DFT results

Ti₃GeO (Cmcm), (130) facet by r2SCAN → surface formation energy 1.4 J m⁻²
ScRu2Al (Fm-3m), (311) surface by r2SCAN → surface formation energy 2.1 J m⁻²